Computed values

Task: estimate the DFT (r2SCAN) result for Gd-doped wurtzite AlN with Gd on 8.33% of cation sites (cell and ions relaxed to zero stress, single Al44Gd4N48 SQS cell) (remark: the same calculation in r2SCAN+rVV10 missed its lab check).
Answer: squared thickness-mode coupling factor k_t² 7.4 %

Q: What does r2SCAN+rVV10//rev-vdW-DF2 give for SiBr2I2(ads) on NbSi2(10-12) with Si termination (remark: the same calculation in rev-vdW-DF2 missed its lab check on binding energies)?
A: The Gibbs adsorption energy within the harmonic approximation at 200 °C and 10 Pa is 0.62 eV, the Gibbs adsorption energy within the harmonic approximation at 300 °C and 10 Pa is 0.89 eV and the Gibbs adsorption energy within the harmonic approximation at 400 °C and 10 Pa is 1.16 eV.

Q: What does transition-state theory on rev-vdW-DF2//r2SCAN+rVV10 give for the reaction O-H* + MoCl5 → O-MoCl4* + HCl at a full inhibitor layer of trimethoxy(propyl)silane (bound by Si(nPr)(OMe)3 + H* → SiC5H13O2* + CH4O; 1.8 per nm²) on O-terminated TiN(111) with 1 ML O on the sites of the next N layer and H on 1/3 of the O atoms (1.62 nm² surface unit cell, gas-phase pressure of 10 Pa) (remark: not checked against measurements; each molecule is taken to wait as the bound ion; from a constrained structure, not a true saddle; the adsorbed precursor is ionized, so this holds only at about one per cell; with estimated vibrations)?
A: The log10 of the net turnover frequency in s⁻¹ at 250 °C, neglecting competing reactions is 4.0, the log10 of the net turnover frequency in s⁻¹ at 400 °C, neglecting competing reactions is 3.7 and the log10 of the net turnover frequency in s⁻¹ at 550 °C, neglecting competing reactions is 3.2.

Q: What does DFT (r2SCAN) give for an unsupported nanowire of diameter 0.56 nm with its axis along [100], made of Ni-Al compound NiAl (space group Pm-3m, cubic) (6-atom Al3Ni3 repeat unit, axial transport at 300 K) (remark: not checked against measurements; magnetic here, unlike the bulk, perhaps spuriously; functionals differ widely on its moments; its moments gain little, and may vanish with more k-points)?
A: The conductance in the ballistic limit is 3.51 G₀, the specific ballistic conductance Gb/A is 1.11 ×10¹⁵ S/m², the ballistic conductance per unit area relative to bulk is 1.12, the conductivity normalised by its bulk value at the same constant τ is 0.703 and the percentage of ballistic conductance carried by majority-spin electrons is 71 %.

Task: estimate the PBE0-D3(BJ) on r2SCAN+rVV10 geometries result for the reaction Si-C + HF → Si-F + H-C of one molecule with one Si-C bond in amorphous SiBCN containing 8 atomic percent hydrogen (modeled as Si28B24N54C8H10) (lowest-lying among such bonds considered) (remark: barely checked against measurements; the glass is a bond-switching model; this glass's gap and easiest reactions may be those of defects; probably about 0.2 eV too low, to judge by coupled cluster on molecules; the molecule may have easier ways to react; the attacked bond doesn't fully break).
Answer: transition-state energy relative to the gas-phase molecule and pristine glass -0.40 eV

Q: What does ωB97M(2)//PBE0-D3(BJ) give for the gas-phase reaction Zn(OAc)2 → Zn(OAc) + OAc (remark: not checked against measurements)?
A: The bond dissociation enthalpy at 298 K is 438.4 kJ mol⁻¹.

Q: What does RPBE//rev-vdW-DF2 give for decomposition of adsorbed CCHCHC(C)C to adsorbed CCHCHCC and adsorbed atomic carbon on the Ir(211) surface?
A: The forward activation barrier from the adsorbed reactant is 1.50 eV.

Task: estimate the optB88-vdW//r2SCAN+rVV10 result for an inhibitor layer of pyridine (bound by pyridine → pyridine*) on a-SiO2 (4.1 OH/nm²) (simulation cell cross-section 1.45 nm²) (remark: r2SCAN+rVV10 missed its lab check on layers' densities and losses; one more molecule would fit; one patch of a glass that a learned potential made; the slab has a lower form; this layer may not form).
Answer: reaction energy per added molecule from 1.4 to 2.1 per nm² -0.88 eV and reaction energy per added molecule from 2.1 to 2.8 per nm² -0.80 eV

Task: estimate the DD-PBE0 result for Cl on O's site in amorphous InGaZnO4 (at an O site originally bonded to Zn at 1.97 Å, Ga at 2.01 Å, In at 2.11 Å, In at 2.54 Å, Fermi level at the conduction band minimum, against ½Cl2 and ½O2) (remark: a learned potential made the glass; not checked against measurements; one site in one model; includes a lasting rearrangement of the glass).
Answer: E^f (q = -1) 2.81 eV

Q: What does RPBE give for diffusion of W-site Ge via W vacancies in W (path: the lowest for long-range travel) (remark: the same calculation in PBEsol missed its lab check)?
A: The lowest principal value of the migration dipole tensor, P_saddle − ⟨P_ground⟩ with the ground state averaged over its orientations (positive when it dilates the lattice) is -4.8 eV, the intermediate principal value of the saddle-point elastic dipole tensor relative to the orientation-averaged ground state (positive = expansive) is 3.2 eV and the largest eigenvalue of ΔPij = Pij(saddle) − ⟨Pij(ground state)⟩ averaged over orientations (positive for lattice expansion) is 3.5 eV.

Q: What does r2SCAN + a Boltzmann size-effect model give for LiCu2Si (lithium copper silicide) (space group Fm-3m, cubic) (J ⟂ [1-10] within the (110) surface plane, single crystal, Fuchs-Sondheimer-type diffuse surfaces with p = 0) (remark: not checked against measurements; its bulk resistivity comes from a calculation that missed its lab check)?
A: The 295 K resistivity of a square nanowire, 5 nm × 5 nm cross-section is 22.7 uOhm cm, the 295 K resistivity of a square nanowire, 10 nm × 10 nm cross-section is 14.3 uOhm cm and the 295 K resistivity of a square nanowire, 20 nm × 20 nm cross-section is 9.85 uOhm cm.

Task: estimate the r2SCAN+rVV10 result for the etch step *RuF3 + *F → RuF4(g) (the Ru is an adatom, and takes F from the terrace) on Ru(0001) with 1.0 F per nm² on its terrace (1.01 nm² cell) (remark: a structure isn't fully relaxed).
Answer: Bader charge of the reacting F at the TS -0.64 e

Task: estimate the r2SCAN-D4//PBE0-D3(BJ) result for the gas-phase reaction BBr3 → BBr2 + Br (remark: not checked against measurements).
Answer: ΔrH(298 K) 397.9 kJ mol⁻¹

Q: What does hybrid DFT (HSE06) give for a Ge atom occupying a Ga lattice site (Ge_Ga) in CuAu-ordered Ga0.5Al0.5As (space group P-4m2, tetragonal) (ordered alloy) (remark: not converged with the cell's size; this method missed its lab check on levels)?
A: The spectral width of the emission at T = 300 K (h⁺ capture, initial q = 0) is 0.25 eV.

Q: What does LAK on r2SCAN geometries give for a Zn atom (neighbours O at 1.95, 1.96, 1.98 and 2.12 Å; nearest metal Zn at 2.75 Å; 2.27 Å from the defect) at an O vacancy (charge +1; the missing O was bonded to 1 Ga and 3 Zn; nearest metals Ga at 1.8 Å, Zn at 2.3 Å, Zn at 2.3 Å, Zn at 2.4 Å and Zn at 3.5 Å) in amorphous Ga-Zn oxide (Ga:Zn = 1:5) (remark: not checked against measurements; a learned potential made the glass; the isotropic part lacks core polarization; this form is never the stable one in HSE06)?
A: The isotropic ⁶⁷Zn hyperfine coupling constant is -7.5 MHz, the ⁶⁷Zn hyperfine coupling Axx (smallest-magnitude principal value) is -4.3 MHz, the intermediate-magnitude ⁶⁷Zn A-tensor principal component is -8.3 MHz and the ⁶⁷Zn HFC tensor principal value of greatest magnitude is -9.8 MHz.

Task: estimate the rev-vdW-DF2 result for Al(CH3)3 adsorbed on Al-terminated Al3Ti(110) (remark: some starts fell apart, so it may be short-lived).
Answer: d_min(Al_ads-Al_surf) 2.61 Å, nearest surface Ti distance from adsorbate Al 2.88 Å, nearest surface Al distance from adsorbate C 2.19 Å and maximum Al-C bond length within the adsorbate 2.25 Å

Q: What does r2SCAN+rVV10 give for the reaction O-H* + Hf(MeCp)2Me(OMe) → O-Hf(MeCp)2(OMe)* + CH4 (Hf(MeCp)2Me(OMe) = methoxo(methyl)bis(methylcyclopentadienyl)hafnium) at a full inhibitor layer of acetic acid (bound by AcOH + OH* → C2H3O2* + H2O; 6.7 per nm²), less one molecule per cell, on a-HfO2 (6.7 OH/nm²) (simulation cell cross-section 1.19 nm²) (remark: a spectator ligand has slipped on or left its metal; a surface atom is drawn up, over an unknown barrier; an unconfirmed saddle; one patch of a glass that a learned potential made)?
A: The H–C distance between the reacting atoms in the transition state is 1.56 Å, the Hf–O distance between the reacting atoms in the transition state is 2.14 Å, the O–H distance between the reacting atoms in the transition state is 1.09 Å and the Hf–C distance between the reacting atoms in the transition state is 2.56 Å.

Q: What does ωB97M-V/SMD//B3LYP-D4 give for the first intermediate in the aqueous cleavage of the Hf-N bond of Hf(OH)3-NH2 (a cluster model of the oxidised surface of a nitride of Hf) by H2O2 (keeping its O-O bond) (3 further explicit waters, etchant at 1 mol/L, a path on which the metal first binds the new group; at this point: with the bond whole and a new group other than water on the metal)?
A: The WBI(Hf–N_leaving) is 0.33, the IAO charge on the central Hf atom is 1.71 e and the leaving N atom charge (IAO) is -0.80 e.

Task: estimate the DD-PBE0 on HSE06 geometries result for a vacant Si site neighboring interstitial H (Va_Si–H_i) in zinc-blende Si0.5Ge0.5 (space group F-43m, cubic) (an ordered alloy, charge -1, spin 1, about C3v symmetry, nucleus: Ge with 3 Si at 2.40 to 2.43 Å and 1 H at 2.74 Å, with the most spin, mean of 3 alike).
Answer: spin density integrated over the atom's Voronoi cell 0.263 electrons

Q: What does B2GP-PLYP-D3(BJ)//ωB97X-D3(BJ) give for the gas-phase dissociative electron attachment e⁻ + InMe2(OH) → InMe(OH)⁻ + CH3 (remark: not checked against measurements)?
A: The 0 K thermochemical threshold energy is 0.92 eV.

Q: What does DFT (PBEsol) give for wurtzite AlN with compensating vacancies on 4.17% of the cation sites and compensating vacancies on 4.17% of the N sites (stress-free, Al46N46 cell, uniform polarization reversal through the layered hexagonal structure) (remark: the same calculation in r2SCAN+rVV10 missed its lab check; real films switch at far lower fields)?
A: The forward-switching intrinsic Ec, from the steepest gradient of the energy–polarization path is 22.1 MV/cm and the Ec,int from the path's maximum slope, backward direction is 22.1 MV/cm.

Task: estimate the r2SCAN with semicore states result for an O atom (bonded to 1 In, 1 Ga and 2 Zn at 1.84 to 2.38 Å) (the lower in coupling of 2 such) in non-crystalline In–Ga–Zn oxide with [In]:[Ga]:[Zn] = 1:1:4 (melt-quench model no. 2, without defects) (remark: such values missed their lab check; a learned potential made the glass).
Answer: ¹⁷O quadrupolar coupling constant C_Q 1.67 MHz

Task: estimate the ωB97M(2)//ωB97M-V result for the gas-phase reaction B(nPr)3 → BH(nPr)2 + propene (remark: the same calculation in ωB97M-V missed its lab check; the saddle lies below the separated products).
Answer: ΔH‡ (298 K), one step 121.0 kJ mol⁻¹

Task: estimate the r2SCAN-D4//ωB97X-D3(BJ) result for the ionizing collision of an electron with a free RuFCl2 molecule producing RuCl2 + F⁺ + 2e (remark: not checked against measurements).
Answer: 0 K thermochemical threshold energy 21.22 eV